r2SCAN predicts that an O atom (bonded to 2 In and 1 Ga; 2.65 Å from the defect) at an O vacancy holding one H (charge -1; as H on metal; the missing O was bonded to 1 In and 3 Ga; nearest metals Ga at 1.4 Å, Ga at 2.0 Å, Ga at 2.3 Å, In at 3.1 Å and Ga at 3.3 Å) in amorphous ternary oxide containing indium and gallium in a mole ratio of 1 to 2 (remark: such values missed their lab check; a learned potential made the glass; metals trap two of the electrons, and in HSE06 such forms are almost never as stable as charge +1) has a nuclear quadrupole coupling constant C_Q of ¹⁷O of -3.98 MHz and an asymmetry parameter η of the electric field gradient tensor of 0.64. LAK on r2SCAN geometries predicts that an O atom (bonded to 1 Ga and 2 Zn at 1.83 to 1.96 Å) in amorphous ternary oxide containing gallium and zinc in a mole ratio of 2 to 1 (defect-free, quenched sample 7) (remark: such values missed their lab check; a learned potential made the glass) has a nuclear quadrupole coupling constant C_Q of ¹⁷O of 4.91 MHz. r2SCAN predicts that an O atom (bonded to 2 In and 1 Ga; 2.57 Å from the defect) at interstitial H (charge -1; as H on metal; nearest metals Ga at 1.6 Å, In at 2.3 Å, Ga at 3.0 Å, In at 3.1 Å and Ga at 3.2 Å) in amorphous ternary oxide containing indium and gallium in a mole ratio of 1 to 5 (remark: such values missed their lab check; a learned potential made the glass; usually not the lowest form at this charge) has a nuclear quadrupole coupling constant C_Q of ¹⁷O of 5.89 MHz and an asymmetry parameter η of the electric field gradient tensor of 0.15. LAK on r2SCAN geometries gives an O atom (bonded to 3 In and 1 Ga; 3.49 Å from the defect) at interstitial H (charge +1; as a hydroxyl; nearest metals In at 2.5 Å, In at 2.7 Å, In at 2.9 Å, In at 3.2 Å and In at 3.3 Å) in amorphous ternary oxide containing indium and gallium in a mole ratio of 3 to 1 (remark: such values missed their lab check; a learned potential made the glass) a nuclear quadrupole coupling constant C_Q of ¹⁷O of 1.93 MHz. r2SCAN predicts that an O atom (bonded to 2 In and 2 Ga; 2.72 Å from the defect) at an O vacancy holding one H (charge -1; as H on metal; the missing O was bonded to 2 In, 1 Ga and 1 Zn; nearest metals Zn at 1.8 Å, Ga at 2.0 Å, In at 2.2 Å, In at 2.6 Å and In at 3.3 Å) in amorphous In-Ga-Zn-O (In:Ga:Zn = 3:2:1) (remark: such values missed their lab check; a learned potential made the glass; it may ionize in a larger cell; metals trap two of the electrons, and in HSE06 such forms are almost never as stable as charge +1; includes a lasting rearrangement of the glass) has a nuclear quadrupole coupling constant C_Q of ¹⁷O of -2.98 MHz and an asymmetry parameter η of the electric field gradient tensor of 0.71. HSE06 on r2SCAN geometries gives an O atom (bonded to 1 In and 2 Ga; 3.16 Å from the defect) at interstitial H (charge +1; as a hydroxyl; nearest metals Ga at 2.4 Å, Ga at 2.8 Å, Ga at 2.8 Å, Zn at 2.8 Å and Ga at 2.9 Å) in amorphous In-Ga-Zn-O (In:Ga:Zn = 1:2:1) (remark: such values missed their lab check; a learned potential made the glass; includes a lasting rearrangement of the glass) a nuclear quadrupole coupling constant C_Q of ¹⁷O of 5.97 MHz. HSE06 on r2SCAN geometries gives an O atom (bonded to 2 In and 2 Zn; 2.82 Å from the defect) at interstitial H (charge -1; as H on metal; nearest metals Zn at 1.6 Å, In at 1.8 Å, Zn at 2.3 Å, Zn at 3.3 Å and In at 3.4 Å) in amorphous ternary oxide containing indium and zinc in a mole ratio of 1 to 2 (remark: such values missed their lab check; a learned potential made the glass; usually not the lowest form at this charge) a nuclear quadrupole coupling constant C_Q of ¹⁷O of 2.04 MHz. HSE06 on r2SCAN geometries gives an O atom (bonded to 2 In, 1 Ga and 1 Zn; 3.36 Å from the defect) at interstitial H (charge -1; as H on metal; nearest metals Zn at 1.6 Å, Ga at 1.9 Å, Ga at 2.7 Å, Zn at 2.7 Å and Zn at 3.6 Å) in amorphous In-Ga-Zn-O (In:Ga:Zn = 1:3:2) (remark: such values missed their lab check; a learned potential made the glass; usually not the lowest form at this charge) a nuclear quadrupole coupling constant C_Q of ¹⁷O of 3.50 MHz. HSE06 on r2SCAN geometries predicts that an O atom (bonded to 2 In and 1 Zn; to 2 In, 1 Ga and 1 Zn without the defect; 2.78 Å from the defect) at interstitial H (charge -1; as a hydroxyl; nearest metals In at 2.6 Å, Ga at 2.6 Å, In at 2.7 Å, Ga at 2.8 Å and In at 2.8 Å) in amorphous In-Ga-Zn-O (In:Ga:Zn = 2:3:1) (remark: such values missed their lab check; a learned potential made the glass; metals trap two of the electrons, and in HSE06 such forms are almost never as stable as charge +1; includes a lasting rearrangement of the glass) has a nuclear quadrupole coupling constant C_Q of ¹⁷O of 4.79 MHz. HSE06 on r2SCAN geometries gives an O atom (bonded to 4 In; 2.71 Å from the defect) at an O vacancy holding two H (charge 0; as two H on metals; the missing O was bonded to 4 In; nearest metals In at 2.1 Å, In at 2.3 Å, In at 2.4 Å, In at 2.8 Å and Zn at 3.7 Å) in amorphous ternary oxide containing indium and zinc in a mole ratio of 2 to 1 (remark: such values missed their lab check; a learned potential made the glass) a nuclear quadrupole coupling constant C_Q of ¹⁷O of -2.23 MHz. LAK on r2SCAN geometries predicts that an O atom (bonded to 3 Ga; 2.92 Å from the defect) at an O vacancy (charge 0; the missing O was bonded to 3 Ga; nearest metals Ga at 1.4 Å, Ga at 1.5 Å, Ga at 2.3 Å, Ga at 3.3 Å and Ga at 3.3 Å) in Ga2O3 in the amorphous phase (remark: such values missed their lab check; a learned potential made the glass) has a nuclear quadrupole coupling constant C_Q of ¹⁷O of 5.13 MHz. LAK on r2SCAN geometries gives an O atom (bonded to 3 In and 1 Ga; to 4 In without the defect; 2.38 Å from the defect) at an O vacancy (charge 0; the missing O was bonded to 2 Ga and 1 Zn; nearest metals Ga at 1.5 Å, Ga at 1.7 Å, Zn at 2.1 Å, Ga at 3.2 Å and In at 3.5 Å) in amorphous In-Ga-Zn-O (In:Ga:Zn = 10:1:1) (remark: such values missed their lab check; a learned potential made the glass; it may ionize in a larger cell) a nuclear quadrupole coupling constant C_Q of ¹⁷O of -2.36 MHz. LAK on r2SCAN geometries gives an O atom (bonded to 4 Zn; 3.42 Å from the defect) at an O vacancy holding one H (charge -1; as H on metal; the missing O was bonded to 1 In and 3 Zn; nearest metals In at 1.5 Å, Zn at 1.8 Å, Zn at 1.9 Å, Zn at 2.2 Å and In at 3.3 Å) in amorphous ternary oxide containing indium and zinc in a mole ratio of 1 to 3 (remark: such values missed their lab check; a learned potential made the glass; it may ionize in a larger cell; metals trap two of the electrons, and in HSE06 such forms are almost never as stable as charge +1) a nuclear quadrupole coupling constant C_Q of ¹⁷O of 2.21 MHz. r2SCAN gives an O atom (bonded to 2 Ga and 1 Zn; 2.91 Å from the defect) at interstitial H (charge -1; as H on metal; nearest metals Zn at 1.7 Å, Zn at 1.7 Å, Zn at 3.2 Å, Ga at 3.3 Å and Ga at 3.3 Å) in amorphous ternary oxide containing gallium and zinc in a mole ratio of 1 to 1 (remark: such values missed their lab check; a learned potential made the glass; usually not the lowest form at this charge) a nuclear quadrupole coupling constant C_Q of ¹⁷O of 6.13 MHz and an asymmetry parameter η of the electric field gradient tensor of 0.42. HSE06 on r2SCAN geometries gives an O atom (bonded to 3 In and 1 Zn; 2.78 Å from the defect) (the higher in coupling of 2 such) at an O vacancy (charge 0; the missing O was bonded to 3 In; nearest metals In at 1.5 Å, In at 1.9 Å, In at 2.7 Å, In at 2.8 Å and Zn at 2.9 Å) in amorphous ternary oxide containing indium and zinc in a mole ratio of 5 to 1 (remark: such values missed their lab check; a learned potential made the glass) a nuclear quadrupole coupling constant C_Q of ¹⁷O of 3.09 MHz. r2SCAN gives an O atom (bonded to 4 Zn; 3.38 Å from the defect) at an O vacancy (charge 0; the missing O was bonded to 4 Zn; nearest metals Zn at 1.7 Å, Zn at 1.8 Å, Zn at 1.9 Å, Zn at 2.1 Å and Zn at 3.2 Å) in amorphous ternary oxide containing indium and zinc in a mole ratio of 1 to 5 (remark: such values missed their lab check; a learned potential made the glass; it may ionize in a larger cell; the sign means little, as η is near 1) a nuclear quadrupole coupling constant C_Q of ¹⁷O of 3.76 MHz and an asymmetry parameter η of the electric field gradient tensor of 0.92. LAK on r2SCAN geometries predicts that an O atom (bonded to 4 Zn; 1.84 Å from the defect) at interstitial H (charge +1; as a hydroxyl; nearest metals Zn at 2.4 Å, Zn at 2.4 Å, Zn at 2.5 Å, Zn at 2.5 Å and Zn at 2.7 Å) in amorphous ternary oxide containing gallium and zinc in a mole ratio of 1 to 5 (remark: such values missed their lab check; a learned potential made the glass) has a nuclear quadrupole coupling constant C_Q of ¹⁷O of 2.40 MHz. r2SCAN gives an O atom (bonded to 1 Ga and 3 Zn; 2.91 Å from the defect) at an O vacancy holding one H (charge -1; as H on metal; the missing O was bonded to 2 Ga and 2 Zn; nearest metals Ga at 1.6 Å, Zn at 1.7 Å, Zn at 2.0 Å, Ga at 2.5 Å and Zn at 3.4 Å) in amorphous InGaZnO4 (cooled at 3 K/ps) (remark: such values missed their lab check; a learned potential made the glass; it may ionize in a larger cell; metals trap two of the electrons, and in HSE06 such forms are almost never as stable as charge +1) a nuclear quadrupole coupling constant C_Q of ¹⁷O of -3.70 MHz and an asymmetry parameter η of the electric field gradient tensor of 0.76. LAK on r2SCAN geometries predicts that an O atom (bonded to 1 In and 4 Zn; 3.70 Å from the defect) at interstitial H (charge +1; as a hydroxyl; nearest metals Zn at 2.4 Å, Zn at 2.5 Å, Zn at 2.6 Å, Ga at 2.9 Å and Zn at 3.2 Å) in amorphous In-Ga-Zn oxide (In:Ga:Zn = 2:1:3) (remark: such values missed their lab check; a learned potential made the glass; includes a lasting rearrangement of the glass; the sign means little, as η is near 1) has a nuclear quadrupole coupling constant C_Q of ¹⁷O of 1.06 MHz. LAK on r2SCAN geometries predicts that an O atom (bonded to 2 Ga and 2 Zn; 2.97 Å from the defect) at interstitial H (charge +1; as a hydroxyl; nearest metals Ga at 2.3 Å, Ga at 2.4 Å, Zn at 2.5 Å, Zn at 2.6 Å and Ga at 3.1 Å) in amorphous In-Ga-Zn-O (In:Ga:Zn = 1:4:1) (remark: such values missed their lab check; a learned potential made the glass) has a nuclear quadrupole coupling constant C_Q of ¹⁷O of 4.13 MHz. HSE06 on r2SCAN geometries gives an O atom (bonded to 4 In; to 3 In without the defect; 3.47 Å from the defect) at an O vacancy with one H 3.7 Å away (charge -1; as H on metal; the missing O was bonded to 2 In and 2 Zn; the metals nearest to the vacant site are Zn at 1.8 Å, In at 2.0 Å, Zn at 2.3 Å, In at 2.7 Å and In at 3.4 Å) in amorphous In-Ga-Zn-O (In:Ga:Zn = 5:1:6) (remark: such values missed their lab check; a learned potential made the glass; it may ionize in a larger cell; metals trap two of the electrons, and in HSE06 such forms are almost never as stable as charge +1) a nuclear quadrupole coupling constant C_Q of ¹⁷O of 2.94 MHz. r2SCAN predicts that an O atom (bonded to 3 In and 1 Ga; to 2 In and 1 Ga without the defect; 3.14 Å from the defect) at an O vacancy holding two H (charge 0; as two H on metals; the missing O was bonded to 2 In and 2 Ga; nearest metals Ga at 2.2 Å, Ga at 2.2 Å, In at 2.3 Å, In at 2.8 Å and In at 3.4 Å) in amorphous In-Ga oxide (In:Ga = 1:1) (remark: such values missed their lab check; a learned potential made the glass; the sign means little, as η is near 1) has a nuclear quadrupole coupling constant C_Q of ¹⁷O of -0.91 MHz and an asymmetry parameter η of the electric field gradient tensor of 0.95. LAK on r2SCAN geometries predicts that an O atom (bonded to 1 Ga and 2 Zn; to 1 In, 1 Ga and 2 Zn without the defect; 3.37 Å from the defect) at an O vacancy (charge 0; the missing O was bonded to 3 In and 1 Zn; nearest metals In at 1.7 Å, Zn at 1.8 Å, In at 2.1 Å, In at 2.6 Å and Zn at 3.5 Å) in amorphous In-Ga-Zn-O (In:Ga:Zn = 2:1:2) (remark: such values missed their lab check; a learned potential made the glass) has a nuclear quadrupole coupling constant C_Q of ¹⁷O of 2.40 MHz. HSE06 on r2SCAN geometries predicts that an O atom (bonded to 2 In and 2 Zn; 3.28 Å from the defect) at interstitial H (charge -1; as H on metal; nearest metals In at 1.8 Å, In at 2.7 Å, Zn at 2.8 Å, Zn at 2.9 Å and Zn at 3.5 Å) in amorphous In-Ga-Zn oxide (In:Ga:Zn = 2:1:1) (remark: such values missed their lab check; a learned potential made the glass; usually not the lowest form at this charge) has a nuclear quadrupole coupling constant C_Q of ¹⁷O of 4.49 MHz.